DFT results

Crystal	Method	Remark	Minimum bond length from adsorbed-species niobium to surface silicon [Å]	Shortest bond between an Nb atom of the adsorbate and an Nb atom of the surface [Å]	Minimum bond length from adsorbed-species carbon to surface silicon [Å]	Minimum bond length from adsorbed-species carbon to surface niobium [Å]	Minimum bond length from adsorbed-species oxygen to surface niobium [Å]	Minimum bond length from adsorbed-species oxygen to surface silicon [Å]
Nb(cyclo[CCHCHCHCH])(CO)4 adsorbed on Si-terminated NbSi2(10-12)	rev-vdW-DF2	the surface itself rearranges; some starts fell apart, so it may be short-lived	2.81	3.11	1.88	2.23	2.16	1.73